Simulation summary

compound & symmetry & system & functional & result \\
\hline
Zr-Cu-In compound ZrCuIn & P6$_{3}$mc & - & mBEEF & density of states within about 0.2 eV of the Fermi energy 0.275 states/eV per atom \\
titanium niobium antimonide (Ti$_{2}$NbSb) & Ama2 & - & hybrid DFT (HSE06) & density of states within about 0.2 eV of the Fermi energy 1.022 states/eV per atom \\
Pt-Au compound Pt$_{3}$Au$_{2}$ & R$\bar{3}$m & under +4.5% shear between [11$\bar{2}$0] and [0001] & DFT (r2SCAN) & density of states within about 0.2 eV of the Fermi energy 0.924 states/eV per atom; energy relative to the unstrained structure 2.613 meV atom⁻¹; τ 1.192 GPa \\
Ti$_{3}$ZrB$_{2}$S$_{2}$ & P3m1 & - & hybrid DFT (HSE06) & density of states within about 0.2 eV of the Fermi energy 0.385 states/eV per atom \\
Mo-Cr compound Mo$_{3}$Cr & Immm & ε$_{biax}$ = +2% in the (001) plane, all other strains zero & r²SCAN+rVV10 & density of states within about 0.2 eV of the Fermi energy 0.630 states/eV per atom; average Fermi velocity 6.160 10⁵ m/s \\
ZrAg5 & Cmmm & - & DFT (r2SCAN) & density of states within about 0.2 eV of the Fermi energy 0.664 states/eV per atom \\
A15 niobium-germanium & Pm$\bar{3}$n & - & hybrid DFT (HSE06) & density of states within about 0.2 eV of the Fermi energy 1.150 states/eV per atom \\
Rh-Ag-Zn compound RhAg$_{2}$Zn$_{4}$ & I4/mmm & - & DFT (PBEsol) & density of states within about 0.2 eV of the Fermi energy 0.303 states/eV per atom; Voigt–Reuss–Hill shear modulus 50.84 GPa; aggregate Young's modulus Y (VRH) 133.9 GPa; elastic stiffness c11 205.6 GPa; elastic stiffness c12 55.33 GPa; elastic stiffness c13 103.6 GPa \\